First-principles data

| Compound | Symmetry | System | Theory | Remark | Energy relative to its best terrace site [eV] |
|---|---|---|---|---|---|
| Al | Fm-3m | atomic N_ads on the (111) face, unreconstructed, B step (close-packed, triangular microfacet), vicinal (332), terrace width 13.1 Å, 1 N per 8.5 Å of step, N at the step bonded to 2 step-foot, 1 terrace and 1 step-edge Al | RPBE on rescaled PBEsol geometries | not checked against measurements | -0.04 |